Cl-atom loss on electron ionization of gaseous SiClI (products: SiI⁺ + Cl + 2 e⁻) / CCSD(T)//ωB97X-D3(BJ) (remark: not checked against measurements) / thermochemical threshold at 0 K 11.42 eV
loss of neutral OH on electron ionization of gas-phase Ni(OH) to leave Ni⁺ and 2 free electrons / ωB97M-V//ωB97X-D3(BJ) (remark: not checked against measurements; the double hybrid and the other functionals disagree) / thermochemical threshold at 0 K 10.95 eV
electron-impact fragmentation of COS gas into the cation CS⁺ and the atomic anion O⁻ / CCSD(T)//ωB97X-D3(BJ) (remark: not checked against measurements) / thermochemical threshold at 0 K 16.75 eV
dissociative (e,2e) ionization of gas-phase SiOCl(OH) to OH⁺ and neutral SiOCl / PBE0-D3(BJ)//ωB97X-D3(BJ) (remark: not checked against measurements) / thermochemical threshold at 0 K 18.01 eV
H-atom loss on electron ionization of gaseous HOCO (products: CO2⁺ + H + 2 e⁻), parent molecule: hydroxyformyl radical / ωB97M-V//ωB97X-D3(BJ) (remark: not checked against measurements) / thermochemical threshold at 0 K 13.64 eV
gas-phase dissociative ionization e⁻ + GaCpMe → GaCp⁺ + CH3 + 2 e⁻ / B2GP-PLYP-D3(BJ)//ωB97X-D3(BJ) (remark: not checked against measurements) / thermochemical threshold at 0 K 8.39 eV
dissociative electron attachment to gas-phase AlF3(C2H4) producing AlF3⁻ and C2H4 / CCSD(T)//ωB97X-D3(BJ) (remark: not checked against measurements) / thermochemical threshold at 0 K -0.27 eV
gas-phase dissociative ionization e⁻ + S(OH)(OEt) → S(OH)⁺ + OEt + 2 e⁻ / ωB97M-V//ωB97X-D3(BJ) (remark: not checked against measurements; a structure keeps a stray imaginary mode) / thermochemical threshold at 0 K 12.15 eV
gas-phase ion-pair formation e⁻ + TiMeF3 → TiF3⁻ + CH3⁺ + e⁻ / ωB97M-V//ωB97X-D3(BJ) (remark: not checked against measurements) / thermochemical threshold at 0 K 11.05 eV
the gas-phase ion-pair formation e⁻ + CF3CHFCHF2 → CHF2CFCF3⁺ + H⁻ + e⁻, parent molecule: 1,1,1,2,3,3-hexafluoropropane / CCSD(T)//ωB97X-D3(BJ) (remark: not checked against measurements) / thermochemical threshold at 0 K 13.38 eV
the gas-phase dissociative electron attachment e⁻ + SiCl3(NHtBu) → SiCl3⁻ + NHtBu / r2SCAN-D4//ωB97X-D3(BJ) (remark: not checked against measurements) / thermochemical threshold at 0 K 1.43 eV
dissociative electron attachment to gas-phase Bi(OH)2 producing Bi(OH)⁻ and OH / ωB97M-V//ωB97X-D3(BJ) (remark: not checked against measurements) / thermochemical threshold at 0 K 1.54 eV
ionizing collision of an electron with a free GeH2I molecule producing GeH2 + I⁺ + 2e / PBE0-D3(BJ)//ωB97X-D3(BJ) (remark: not checked against measurements) / thermochemical threshold at 0 K 12.37 eV
ionizing collision of an electron with a free GeCl(OH) molecule producing Ge(OH) + Cl⁺ + 2e / B2GP-PLYP-D3(BJ)//ωB97X-D3(BJ) (remark: not checked against measurements) / thermochemical threshold at 0 K 17.14 eV
ionizing collision of an electron with a free C2F5Br molecule producing C2F5 + Br⁺ + 2e, parent molecule: bromopentafluoroethane / B2GP-PLYP-D3(BJ)//ωB97X-D3(BJ) (remark: this method's mean absolute error is over its lab check's limit) / thermochemical threshold at 0 K 14.47 eV
electron-impact fragmentation of CHF2I gas into the cation CF2I⁺ and the atomic anion H⁻ / r2SCAN-D4//ωB97X-D3(BJ) (remark: not checked against measurements) / thermochemical threshold at 0 K 11.42 eV